* Ti(NMe2)4 adsorbed on W(110), with half a layer of O in threefold hollows (2×1), coverage 0.88 per nm², intact: r²SCAN+rVV10 (remark: at best metastable, as a reacted form is lower in r2SCAN+rVV10) adsorbate net charge from Bader analysis 0.24 e, ΔΦ -1.72 eV
* non-crystalline Ta2O5 carrying 4.7 OH per nm² of surface, C atom (in C7H12NOZr; bonded to 3 H and N; one of 2 alike) of the adsorbed product of the step O-Zr(C5H5)(NMe2)2* + H2O → O-Zr(C5H5)(NMe2)(OH)* + HNMe2 (earlier: ZrCp(NMe2)3 binds at O-H and loses NMe2 as HNMe2), surface coverage 0.79 nm⁻²: PBEsol ΔSCF on r²SCAN+rVV10 geometries (remark: its lab check passed, but had no case like this; one small patch, and a learned potential made the glass; the surface is metastable, as it has a lower form; the product may have lower forms) C 1s binding energy (referenced to the vacuum level of the adsorbate-free surface, calibrated to one measured line) 290.42 eV
* iridium oxide (IrO2) [P42/mnm], Co substituting for O: optB86b-vdW on r²SCAN geometries (remark: not checked against measurements) solution energy of Co relative to bulk Co and O2 5.05 eV
* H_i defect in amorphous In-W oxide, cation ratio In:W = 5:1, sample average: r²SCAN + transition-state theory (remark: a learned potential made the glass; the activation energy is too high, to judge by measurements on In-Ga-Zn oxides) log D (base 10, D in cm²/s) for the +1 charge state at 100 °C -18.5, log D (base 10, D in cm²/s) for the +1 charge state at 200 °C -14.9, log D (base 10, D in cm²/s) for the +1 charge state at 300 °C -12.5, log D (base 10, D in cm²/s) for the +1 charge state at 400 °C -10.9
* atomic H on CO-precovered (8.6 nm⁻²) Ni/Si-terminated NiSi(111), surface cell area 1.16 nm²: RPBE//rev-vdW-DF2 (remark: the same calculation in rev-vdW-DF2 missed its lab check on clean surfaces; the surface itself rearranges) formation energy referenced to gas-phase H2 -0.44 eV, adsorption energy penalty vs. the clean surface (positive = weaker binding) 0.09 eV
* Au [Fm-3m], interstitial S at the 1/2⟨110⟩ 60° dislocation, Burgers vector 1/2⟨110⟩, line along ⟨110⟩, glide plane (111), one defect per 8.7 Å of line: r²SCAN on PBEsol geometries (remark: this method missed its lab check in other metals) binding energy to the dislocation (positive = attractive) 1.50 eV
* SiH3N(CH3)2* dissociation to SiH2N(CH3)2* + H* on the CoSi2(110) surface exposing both Co and Si: harmonic transition-state theory on rev-vdW-DF2 (remark: this method missed its lab check on barriers; an adsorbed state has a lower form, perhaps behind a barrier; it probably has a faster way to split; DFT didn't follow the whole path) log10 of the forward rate constant in s⁻¹ at 200 °C 11.1, log10 of the forward rate constant in s⁻¹ at 300 °C 11.3, log10 of the forward rate constant in s⁻¹ at 400 °C 11.4
* gaseous BMe2Et, name: ethyldimethylborane: G0W0@ωB97X-D3(BJ)//ωB97X-D3(BJ) binding energy of occupied level 7, counted from the highest, with levels of like energy grouped 14.1 eV, binding energy of occupied level 8, counted from the highest, with levels of like energy grouped 14.8 eV, binding energy of occupied level 9, counted from the highest, with levels of like energy grouped 15.3 eV, binding energy of occupied level 10, counted from the highest, with levels of like energy grouped 15.5 eV
* gallium phosphide (GaP) [F-43m], P knock-on, primary knock-on atom with 4 bonds to Ga, directed along [0.32 -0.48 1], 26° from head-on with a bonded neighbor, aimed 1.0 Å wide of the Ga atom 2.1 Å ahead, 144-atom system at 0 K: r²SCAN molecular dynamics (remark: not checked against measurements; may be off, as a trajectory didn't conserve energy well) threshold displacement energy for any permanent damage 37.4 eV, E_d (Frenkel defect, not necessarily of the primary knock-on atom) 41.0 eV
* gaseous Fe(CO)4(PMe3), name: tetracarbonyl(trimethylphosphine)iron: r²SCAN-D4//ωB97X-D3(BJ) (remark: not checked against measurements) E(neutral) − E(anion) at the optimised anion geometry (weakly bound fragments) 3.23 eV
* amorphous InGaO_x (In/Ga = 3/1), O atom (bonded to 3 In and 1 Ga; 3.46 Å from the defect) at interstitial H (charge -1; as H on metal; nearest metals In at 1.9 Å, In at 1.9 Å, In at 2.4 Å, In at 3.1 Å and In at 3.2 Å): r2SCAN (remark: not checked against measurements; a learned potential made the glass; usually not the lowest form at this charge; without the cell's charged background, about 0.2 eV higher per unit of positive charge; with the core hole its sign may differ) O 1s XPS binding energy shift (initial-state approximation) referenced to the mean of all O sites in the defect-free film 0.24 eV, O 1s binding energy shift without final-state effects, relative to the same atom in the absence of the defect -0.12 eV
* rutile germanium dioxide [P42/mnm], Al substituting for Ge paired with Si substituting for Ge, charge -1, atom: Al with 6 O at 1.89 to 1.91 Å, part of the defect: r2SCAN ground-state partial charge on aluminum from Bader analysis 2.54 e
* baddeleyite (zirconia), N substituting for O, O sublattice position coordinated by 3 Zr atoms, mean separation 2.09 Å, total spin magnetization 0 μB (charge state +3), 1 μB (charge state +2), metastable state of the +3 defect: r2SCAN (remark: one charge is never the lowest (negative U); a lower electronic state was found; such values missed their lab check) structural relaxation energy of the q = +3 state from the atomic positions of the q = +2 state 0.84 eV, Huang–Rhys factor in charge state +3, starting from the geometry of charge state +2 20, effective phonon frequency ħΩ for charge state +3 in the +3/+2 configuration coordinate diagram 34 meV, structural relaxation energy of the q = +2 state from the atomic positions of the q = +3 state 1.17 eV, Huang–Rhys factor in charge state +2, starting from the geometry of charge state +3 26, effective phonon frequency ħΩ for charge state +2 in the +3/+2 configuration coordinate diagram 39 meV
* gaseous pyridine, C atom (bonded to H, N and C; one of 2 alike), in the isolated-molecule limit: all-electron r²SCAN ΔSCF on r²SCAN+rVV10 geometries C 1s chemical shift referenced to the carbon atom bonded to 4 H in the free CH4 molecule 0.48 eV
* aqueous SiF3-OSiH3 + H2O2 reaction (Si–O cleaved, etchant O–O bond preserved, SiO2 cluster model), 3 additional explicit water molecules, 1 M etchant, associative mechanism: ωB97M-V/C-PCM//B3LYP-D4 (remark: this method missed its lab check) activation free energy at 25 °C (largest rise from the reactants or any earlier minimum) 65.7 kJ/mol, log₁₀(k_TST/s⁻¹) per bond (25 °C, [etchant] = 1 M) 1.3
* Bi3SbTe6 [R-3m], interstitial Ag atom, atomically ordered alloy: r²SCAN+rVV10 with HSE06 band edges (remark: a lower state may be missing; this method missed its lab check) most positive stable charge state 1 e, minimum stable charge state 0.00 e
* H3O⁺-assisted cleavage of the Si–N bond of Si(NH2)3-NH2 (a Si3N4 model cluster) by H3PO4 in water, associative route in 1 M pre-associated etchant with 3 extra explicit solvent waters: ωB97M-V/C-PCM//B3LYP-D4 (remark: this method missed its lab check) G(reactant complex) − G(separated reactants) at 25 °C -44.3 kJ/mol, G(TS1) − G(separated reactants) for Si–O formation at 25 °C -32.9 kJ/mol, ΔG(INT1, adduct) at 25 °C relative to separated reactants -45.3 kJ/mol, Gibbs free energy change from the isolated reactants to the second transition state (involving 4 H transfers) at 25 °C -22.6 kJ/mol, relative free energy ΔG of the adduct INT3 at 25 °C with the separated reactants as reference -116.2 kJ/mol
* CuCl(110), ligand transfer Cl* + Si(CH3)3(NMe2) → NMe2* + SiCl(CH3)3, which hands NMe2 to a top Cu atom (originally bonded to 3 Cl), 1.60 nm² cell: RPBE//r²SCAN+rVV10 (remark: r2SCAN+rVV10 missed its lab check on barriers; other bonds change too; the product has a lower form; the whole slab distorted, so it may not be the real surface) largest cumulative energy rise from any state to a later one on the reaction and desorption pathway 2.58 eV
* FeF3(01-12) at its fivefold site, reaction Fe(CH3)2* + F* + CH4(g) → Fe(CH3)3* + HF(g) at a top Fe atom (originally bonded to 5 F), 1.33 nm² surface cell: r²SCAN+rVV10 (remark: not checked against measurements; a state may be metastable; its electronic state is in doubt) energy change on ligand uptake 2.11 eV
* Sc-N bond-breaking step in wet etching of ScN (modeled by the ScCl2(H2O)-NHSc(OH)2(H2O) cluster) by liquid water, +3 explicit H2O, pure H2O, hydrolysis: LC-ωPBE-D3(BJ)/SMD//B3LYP-D4 (remark: this method missed its lab check; the metal has fewer neighbors than in many solids, so may react far more easily than its film; the metal may hold too few waters; ωB97M-V's barriers on metals are below measured ones; forms with a further bridge, which can be much lower, were left out) activation free energy at 25 °C (largest rise from the reactants or any earlier minimum) 64.0 kJ/mol, log10 of the per-bond transition state theory rate in s⁻¹ at 25 °C in pure H2O 1.6
* ruthenium (Ru) [P63/mmc], ordered alloy with nickel at a site fraction x = 1/16 on the ruthenium sublattice, neutral Ru15Ni supercell, space group P-6m2, uniaxial tension along [0001], all other stress components relaxed: PBEsol σ_true at 1% tensile strain 5.61 GPa, σ_true at 2.5% tensile strain 13.5 GPa, σ_true at 5% tensile strain 25.0 GPa, σ_true at 7.5% tensile strain 34.4 GPa, σ_true at 8.8% tensile strain 37.6 GPa, σ_true at 10% tensile strain 39.7 GPa
* h-boron nitride, Mg substituting for B paired with an interstitial H atom, at the measured lattice, charge -1, spin 1/2, about Cs symmetry, nucleus: N with 3 B at 1.45 to 1.51 Å and 1 Mg at 2.25 Å, 1.51 Å from the atom with the most spin: r²SCAN on HSE06 geometries (remark: this charge is never the stable one) N↑ − N↓ in the atom's Voronoi cell 0.043 electrons
* amorphous multicomponent oxide with In, Ga and Zn cations in a mole ratio of 4:1:1, In atom (with a share of the trapped electrons; neighbours O at 2.12 and 2.16 Å; H at 1.82 Å; nearest metal In at 2.86 Å; 1.44 Å from the defect) at an O vacancy holding one H (charge -1; as H on metal; the missing O was bonded to 3 In; nearest metals In at 1.4 Å, In at 2.2 Å, In at 2.6 Å, In at 3.6 Å and Ga at 3.8 Å): HSE06 on r²SCAN geometries (remark: such values missed their lab check, which had only other elements; a learned potential made the glass; metals trap two of the electrons, and in HSE06 such forms are almost never as stable as charge +1; includes a lasting rearrangement of the glass) quadrupole coupling constant C_Q of ¹¹⁵In -323 MHz, quadrupolar asymmetry 0.65
* molybdenum disilicide (MoSi2) [I4/mmm], cleavage fracture on a (001) plane decorated with As_Si substitutional defects, C11b structure, 2.44 As per nm² or 1 per 4 primitive cells of the plane, charge-neutral cell, cleaved between atomic planes 1.33 Å apart, Si-terminated on both sides, As at the relaxed surface after cleavage: r2SCAN WF (of the face with As) 4.5 eV
* β-phase Si3N4 (0001) surface with areal densities of 6.0 NH2/nm² and 6.0 NH/nm², band of the twist of NH2 bonded to Hf and Si (mixed with the rock of NH2 bonded to Hf and Si; the 3rd highest in wavenumber of 3 such; one mode per cell) at the reacting site after the step N-H* + HfBr4 → N-HfBr3* + HBr, cell area 1.5 nm²: r²SCAN+rVV10 (remark: such values missed their lab check in r2SCAN+rVV10; the product may have lower forms; less sure, as it couples to atoms that were held) harmonic frequency ω 707 cm^-1, harmonic frequency with H replaced by D 527 cm^-1
* a-In2O3, In atom (bonded to 5 O; 2.89 Å from the defect) at interstitial H (charge +1; as a hydroxyl; nearest metals In at 2.6 Å, In at 2.7 Å, In at 2.7 Å, In at 2.9 Å and In at 2.9 Å): r2SCAN (remark: not checked against measurements; a learned potential made the glass; without the cell's charged background, about 0.2 eV higher per unit of positive charge; with the core hole its sign may differ) In 1s XPS binding energy shift (initial-state approximation) referenced to the mean of all In sites in the defect-free film -0.06 eV, In 1s binding energy shift without final-state effects, relative to the same atom in the absence of the defect 0.15 eV
* Se vacancy with added NH near the interface of amorphous HfO2 on monolayer WSe2, 1L-WSe2 side of interface 1, defect-interface separation 1.6 Å: HSE06+D3(BJ) (remark: one site in one model; the passivant doesn't stay bonded at the defect; this method missed its lab check) thermodynamic charge transition level ε(0/-2) relative to the valence band maximum of monolayer WSe2 1.71 eV
* amorphous Si2N2O (NH2: 1.7 nm⁻², OH: 3.4 nm⁻², NH: 3.4 nm⁻²), C atom (in C2HF3O2; bonded to 2 O and C, and to N of the surface) of reacted CF3COOH (inserted into a surface Si-N bond), surface coverage 0.85 nm⁻²: r²SCAN on r²SCAN+rVV10 geometries (remark: one small patch, and a learned potential made the glass; the surface is metastable, as it has a lower form; other products may be lower) initial-state Bader charge of C (no core hole) 1.56 e, C Bader charge (core-hole state, incl. hole charge) 0.38 e, ΔN_Bader of the adsorbate (core-hole state minus ground state, overestimates charge transfer) 0.76
* amorphous In-Ga-Zn oxide (In:Ga:Zn = 2:3:1), 102 O atoms, defect-free, quenched sample 4: r2SCAN (remark: not checked against measurements; a learned potential made the glass) mean initial-state O 1s core-level shift (CLS) of the 8 sites with 2 Ga and 1 Zn nearest neighbours, relative to the mean binding energy of all O sites -0.08 eV, average initial-state chemical shift in O 1s binding energy for the 11 sites that are 3-fold coordinated by gallium, referenced to the mean over all oxygen sites 0.08 eV, mean initial-state O 1s core-level shift (CLS) of the 4 sites with 1 Ga and 2 Zn nearest neighbours, relative to the mean binding energy of all O sites -0.37 eV, mean initial-state O 1s core-level shift (CLS) of the 16 sites with 2 In and 1 Ga nearest neighbours, relative to the mean binding energy of all O sites -0.11 eV, mean initial-state O 1s core-level shift (CLS) of the 4 sites with 2 In and 2 Ga nearest neighbours, relative to the mean binding energy of all O sites 0.30 eV, mean deviation of the initial-state 1s binding energy from the all-oxygen average for the 6 oxygen atoms bonded to 2 In, 1 Ga and 1 Zn -0.03 eV
* amorphous InGaO_x (In/Ga = 1/5), Ga atom (bonded to 6 O; to 5 O without the defect; 2.62 Å from the defect) at interstitial H (charge +1; as a hydroxyl; nearest metals Ga at 2.3 Å, Ga at 2.5 Å, Ga at 2.6 Å, Ga at 3.0 Å and Ga at 3.2 Å): HSE06 on r²SCAN geometries (remark: such values missed their lab check; a learned potential made the glass) ⁷¹Ga quadrupole coupling constant (C_Q) 15.6 MHz
* bare (100) face of Si with tilted dimers in p(2×2) periodicity, one impact of a neutral 25 eV Br atom, normal incidence, impact line 1.79 Å from a top Si atom and 0.84 Å from another Si atom 1.4 Å below the top, slab at 0 K: RPBE on r²SCAN geometries (remark: not checked against measurements; a longer run might end differently; one trajectory, not a mean) energy of the relaxed slab containing the Br, plus the ejecta at rest, minus that of the untouched slab and the free projectile -1.10 eV
* the gas-phase protolysis SiH2I2 + HN(CH3)2 → SiH2IN(CH3)2 + HI: CCSD(T)//ωB97X-D3(BJ) 298 K reaction enthalpy 2.4 kJ/mol